First-principles data

Compound; Symmetry; Case; measured; Theory; Remark; Result
ScAl3O6; Cm; -; -; MACE-MPA-0 (machine-learned potential); -; min. optical phonon freq. at Γ (imag. as negative) 122.8 1/cm
LaMnAu2; P4/mmm; -; -; DFT (PBE); doubtful: it includes the strain energy of another functional's geometry; formation energy -0.34 eV/atom
W4Ni2B; Fd-3m; -; -; DFT (PBE); -; mean atomic volume 13.2 A^3/atom
Sr2Pd2NiBi4; I4/mmm; -; -; DFT (PBE); -; mean atomic volume 26.6 A^3/atom
GeSe2; P6_222; -; -; DFT-LDA; -; mean atomic volume 32.8 A^3/atom
CoFe; Pm-3m; 6 GPa; CoFe (CuZn type, Pm-3m) at ambient pressure: ordered moment = 3 μB (for Fe, ordered state); DFT (PBE); -; "density of states N(E) averaged over approximately EF ± 0.2 eV 0.730 states/eV per atom; degree of spin polarisation around EF -64.16 %; max. atomic spin moment ms 2.706 Bohr magnetons"
SrAl2ZrO6; I-42m; at 5 GPa; -; rigid-ion Morse (force field); -; mean atomic volume 10.1 A^3/atom
InAl3N4; P3m1; (0001) plane strained biaxially by -2%; -; DFT (PBEsol); -; "mh* (harmonic average over directions) 0.758 m0; strain-induced change in total energy 11.51 meV atom⁻¹; mean in-plane stress (negative in compression) -8.024 GPa"
Pb2GaSbO6; P4/mmm; -; -; vdW-DF-cx; -; calculated direct gap Eg,dir 0.364 eV
AlGa3O6; R3; (0001) plane strained biaxially by +1%; -; GFN1-xTB (tight binding); -; "strain-induced change in total energy 1.921 meV atom⁻¹; mean in-plane stress (negative in compression) 2.923 GPa"
K2TiWO6; P4/mmm; -; -; SevenNet-0 (machine-learned potential); -; "elastic tensor component C44 85.08 GPa; Voigt-Reuss-Hill Poisson ratio ν_VRH 0.235; polycrystalline longitudinal elastic wave velocity vl 7.454 km/s; shear sound speed (polycrystalline) 4.387 km/s; elastic-constant Debye temperature TD 621.3 K"
In2TeSe; Cm; uniaxially strained by -0.8% along [100]; -; PBE+D3(BJ); -; "a-axis lattice constant 21.50 Å; cell length b 4.194 Å; c lattice constant 8.891 Å; calculated density 5.612 g/cc; average nearest-neighbor distance ⟨dNN⟩ 2.725 Å; shortest In–neighbor distance in the first coordination shell 2.664 Å"